Computed values

compound & system & theory & remark & ¹¹⁵In nuclear quadrupole coupling constant (C_Q) [MHz] & EFG asymmetry parameter η \\
\hline
amorphous InZnO_x (In/Zn = 2/1) & In atom (bonded to 5 O; 3.17 Å from the defect) at interstitial H (charge +1; as a hydroxyl; nearest metals Zn at 2.4 Å, In at 2.8 Å, In at 2.8 Å, In at 2.9 Å and In at 3.2 Å) & DFT-r2SCAN & such values missed their lab check, which had only other elements; a learned potential made the glass; the sign means little, as η is near 1 & 202 & 0.99 \\